Simulation summary

compound	system	functional	remark	log10 of the site-normalised net rate (s⁻¹) at 250 °C, parallel reactions not considered	log10 of the site-normalised net rate (s⁻¹) at 400 °C, parallel reactions not considered	log10 of the site-normalised net rate (s⁻¹) at 550 °C, parallel reactions not considered
a-Si3N4 slab terminated by NH2 (4.3 nm⁻²) and NH (4.3 nm⁻²)	reaction N-H* + MoCl5 → N-MoCl4* + HCl at a full inhibitor layer of trichloro(propyl)silane (bound by Si(nPr)Cl3 + H* → SiC3H7Cl2* + HCl; 2.6 per nm²), lateral cell area 1.16 nm², under 10 Pa of gas	transition-state theory on optB88-vdW//r2SCAN+rVV10	not checked against measurements; from a constrained structure, not a true saddle; its edge-sharing tetrahedra may be unusually reactive; one patch of a glass that a learned potential made; the slab has a lower form; with estimated vibrations	-13.0	-10.5	-9.0
amorphous SiO2 surface with an OH density of 4.1 nm⁻²	reaction [C4H9O3P]H* + MoO2Cl2 → [C4H9O3P]MoO2Cl* + HCl at a full inhibitor layer of butylphosphonic acid (bound by BuPO3H2 + OH* → PC4H10O3* + H2O; 3.4 per nm²), lateral cell area 1.45 nm², under 10 Pa of gas	transition-state theory on r2SCAN+rVV10	not checked against measurements; a chelated product may be lower; one patch of a glass that a learned potential made; the slab has a lower form; with estimated vibrations	3.3	2.6	2.1